rVV10 run on NiPTe (No. 156) finished: density = 6.193 g/cc, mean nearest-neighbour distance = 2.410 Å, unit cell dimension a = 3.715 Å, cell length c = 4.874 Å, ⟨dNN⟩ (P site, 3-fold coordination) = 2.322 Å
r2SCAN meta-GGA run on Pb₅S₄Te (No. 156) finished: density = 6.045 g/cc, mean nearest-neighbour distance = 2.827 Å, unit cell dimension a = 5.034 Å, cell length c = 32.35 Å, ⟨dNN⟩ (Pb site, 4-fold coordination) = 2.924 Å
r2SCAN meta-GGA run on Zr₂Cu₃In₂ (No. 166) finished: density = 7.747 g/cc, mean nearest-neighbour distance = 2.716 Å, unit cell dimension a = 4.462 Å, cell length c = 22.47 Å, mean first-shell distance at the Cu site = 2.905 Å
r2SCAN meta-GGA run on hexagonal close-packed elemental rhodium finished: density = 12.37 g/cc, mean nearest-neighbour distance = 2.680 Å, unit cell dimension a = 2.708 Å, cell length c = 4.353 Å, ⟨dNN⟩ (Rh site, 12-fold coordination) = 2.694 Å; vs lab value: Rh (cubic, Fm-3m): density = 12.4 g/cm³
GGA-PBEsol run on SiC₃O₈ (No. 5) finished: density = 2.667 g/cc, mean nearest-neighbour distance = 1.403 Å, unit cell dimension a = 5.882 Å, cell length b = 11.07 Å, cell length c = 4.090 Å, angle β between the conventional lattice vectors a and c = 116.1 degrees
r2SCAN meta-GGA run on Li₃HF₂ (No. 71) finished: density = 2.066 g/cc, mean nearest-neighbour distance = 1.992 Å, unit cell dimension a = 2.824 Å, cell length b = 4.006 Å, cell length c = 8.500 Å, ⟨dNN⟩ (Li site, 6-fold coordination) = 2.001 Å
r2SCAN meta-GGA run on NaLaIn2Br6 (R3) finished: density = 3.926 g/cc, mean nearest-neighbour distance = 3.003 Å, unit cell dimension a = 8.036 Å, cell length c = 19.76 Å, ⟨dNN⟩ (Br site, 4-fold coordination) = 3.150 Å
HSE06 hybrid DFT run on Cd₆Te₅Se (No. 8) finished: density = 5.624 g/cc, mean nearest-neighbour distance = 2.781 Å, unit cell dimension a = 22.68 Å, cell length b = 4.590 Å, cell length c = 7.947 Å, angle β between the conventional lattice vectors a and c = 96.67 degrees
GGA-PBEsol run on Ta₂Pt₃ (No. 139) finished: density = 19.37 g/cc, mean nearest-neighbour distance = 2.715 Å, unit cell dimension a = 3.392 Å, cell length c = 14.11 Å, ⟨dNN⟩ (Ta site, 14-fold coordination) = 2.968 Å
r2SCAN meta-GGA run on B1 beryllium telluride finished: density = 5.861 g/cc, mean nearest-neighbour distance = 2.685 Å, unit cell dimension a = 5.369 Å, shortest Be nearest-neighbor distance = 2.685 Å; vs lab value: BeTe (F-43m): density = 5.09 g/cm³
GGA-PBEsol run on Gd₂Mn₂Si₅Ge (No. 38) finished: density = 6.502 g/cc, mean nearest-neighbour distance = 2.376 Å, unit cell dimension a = 5.757 Å, cell length b = 5.755 Å, cell length c = 9.827 Å, ⟨dNN⟩ (Mn site, 5-fold coordination) = 2.239 Å
r2SCAN meta-GGA run on Mg2STe (P3m1) finished: density = 3.102 g/cc, mean nearest-neighbour distance = 2.556 Å, unit cell dimension a = 4.275 Å, cell length c = 21.14 Å, ⟨dNN⟩ (Mg site, 4-fold coordination) = 2.633 Å
r²SCAN+D3(BJ) run on Nb4S3Se5 (P3m1), -1.2% uniaxial strain along [1-100] finished: density = 5.652 g/cc, mean nearest-neighbour distance = 2.526 Å, shortest Se nearest-neighbour distance = 2.578 Å, first-shell Se bond distance (max.) = 2.609 Å, average strain perpendicular to the loading direction = 0.297 %
r2SCAN meta-GGA run on La₂Pt₄ZnAg₃ (No. 21) finished: density = 11.74 g/cc, mean nearest-neighbour distance = 2.759 Å, unit cell dimension a = 5.654 Å, cell length b = 12.84 Å, cell length c = 5.640 Å, avg. distance from Zn to its 8 NNs = 2.733 Å
HSE06 hybrid DFT run on HgAlSeI (No. 156) finished: density = 5.117 g/cc, mean nearest-neighbour distance = 2.818 Å, unit cell dimension a = 3.896 Å, cell length c = 10.70 Å, ⟨dNN⟩ (Se site, 3-fold coordination) = 2.478 Å
r2SCAN meta-GGA run on inverse perovskite Sc₃InN, -2.4% [110] uniaxial strain finished: density = 5.029 g/cc, mean nearest-neighbour distance = 2.386 Å, shortest Sc nearest-neighbour distance = 2.206 Å, first-shell Sc bond distance (max.) = 2.238 Å, average strain perpendicular to the loading direction = 0.461 %
r2SCAN meta-GGA run on Ca₃La₃Al₂GaSi₃ (No. 5) finished: density = 3.875 g/cc, mean nearest-neighbour distance = 2.866 Å, unit cell dimension a = 9.417 Å, cell length b = 11.28 Å, cell length c = 6.160 Å, angle β between the conventional lattice vectors a and c = 102.7 degrees
r2SCAN meta-GGA run on Ti3Ta2NbW3Al3 (Cmm2) finished: density = 10.36 g/cc, mean nearest-neighbour distance = 2.755 Å, unit cell dimension a = 4.640 Å, cell length b = 13.92 Å, cell length c = 6.109 Å, avg. distance from Nb to its 14 NNs = 2.968 Å
r2SCAN meta-GGA run on SnSi₃ (No. 156) finished: density = 3.587 g/cc, mean nearest-neighbour distance = 2.422 Å, unit cell dimension a = 4.027 Å, cell length c = 20.07 Å, ⟨dNN⟩ (Sn site, 4-fold coordination) = 2.549 Å
r2SCAN meta-GGA run on HfSnTe₄ (No. 82) finished: density = 5.569 g/cc, mean nearest-neighbour distance = 2.746 Å, unit cell dimension a = 6.412 Å, cell length c = 11.71 Å, ⟨dNN⟩ (Hf site, 4-fold coordination) = 2.739 Å
GGA-PBEsol run on TiAlSe (No. 129) finished: density = 5.010 g/cc, mean nearest-neighbour distance = 2.606 Å, unit cell dimension a = 3.579 Å, cell length c = 7.961 Å, ⟨dNN⟩ (Ti site, 9-fold coordination) = 2.745 Å
r2SCAN meta-GGA run on Ag2CuSbS4 (I-4) finished: density = 4.896 g/cc, mean nearest-neighbour distance = 2.366 Å, unit cell dimension a = 5.762 Å, cell length c = 10.81 Å, ⟨dNN⟩ (Sb site, 4-fold coordination) = 2.400 Å
r2SCAN meta-GGA run on NaLiHgSiSe₄ (No. 82) finished: density = 4.566 g/cc, mean nearest-neighbour distance = 2.432 Å, unit cell dimension a = 5.812 Å, cell length c = 12.37 Å, avg. distance from Li to its 4 NNs = 2.567 Å, avg. distance from Na to its 4 NNs = 2.777 Å
HSE06 hybrid DFT run on MgSc₂SiO₆ (No. 87) finished: density = 4.191 g/cc, mean nearest-neighbour distance = 1.850 Å, unit cell dimension a = 5.134 Å, cell length c = 7.164 Å, ⟨dNN⟩ (Sc site, 12-fold coordination) = 2.580 Å